DFT results

We ran HSE06 on La₂YCd intermetallic (space group P4/mmm, tetragonal) and found that its cell volume per atom is 32 Å^3/atom.

When In5N2PAs2 (space group Cm) is calculated with r2SCAN, the cell volume per atom is 22 Å^3/atom.

We ran MS2 on Mg₂SeTe (space group P4/mmm, tetragonal) and found that its cell volume per atom is 23 Å^3/atom.

When lanthanum lutetium cobalt silicide (LaLuCo₂Si₂) (space group Imma, orthorhombic) (+1.2% uniaxial deformation along [100]) is calculated with PBEsol, the calculated band gap is 0.0 eV.